compound & symmetry & system & functional & remark & activation energy for Ru-vacancy-mediated diffusion at equilibrium under Ru-rich conditions, referenced to the most stable site [eV] & Al-rich equilibrium activation enthalpy of diffusion via V_Ru, with its most stable site as the zero of energy [eV] \\
\hline
RuAl & Pm$\bar{3}$m & Bi in solid solution, chemical potentials bounded by the elemental phases or spontaneous vacancy formation, competing compounds not considered & r2SCAN & this method missed its lab check; may not be converged with the cell's size; this route is in doubt & 5.00 & 2.49 \\